Simulation summary

Within hybrid DFT (HSE06), CsFH2Sr [P4/mmm, tetragonal] (remark: doubtful: it includes the strain energy of another functional's geometry) is found to have a formation energy of -1.45 eV/atom.

HfGe [Cmcm] was studied in PET-OMAD-S (machine-learned potential), where its formation energy equals -0.72 eV/atom.

GaMgPd2 [Fm-3m, cubic] was studied in hybrid DFT (HSE06), where its formation energy equals -0.87 eV/atom.

Within RPA@r²SCAN, ordered CaSe0.5Te0.5 [P4/mmm, tetragonal] is found to have a formation energy of -2.04 eV/atom.

GaO4Ta [Cmmm, orthorhombic] was studied in DFT (PBEsol), where its formation energy equals -2.47 eV/atom.

AlC2Nb4Zn [P-6m2, hexagonal] was studied in rev-vdW-DF2 (remark: doubtful: it includes the strain energy of another functional's geometry), where its formation energy equals -0.50 eV/atom.

B2Rh3Y [P6/mmm, hexagonal] was studied in PET-MAD-S 1.6 (machine-learned potential), where its formation energy equals -0.80 eV/atom.

Within PBEsol+SOC, Li3H3ICl2Br3 [Cm] (remark: doubtful: it includes the strain energy of another functional's geometry) is found to have a formation energy of -1.01 eV/atom.

ordered Zr0.5Ti0.5NbN2 [Pmmm, orthorhombic] was studied in DFT (r2SCAN), where its formation energy equals -1.51 eV/atom.

Within DFT (r2SCAN), Cd4LaY [F-43m, cubic] is found to have a formation energy of -0.36 eV/atom.

ordered InAs0.8Sb0.2 [R3m, rhombohedral] was studied in SevenNet-0 (machine-learned potential), where its formation energy equals -0.20 eV/atom.

Within DFT (PBEsol), ordered RhIn0.2Al0.8 [P4/mmm, tetragonal] is found to have a formation energy of -0.96 eV/atom.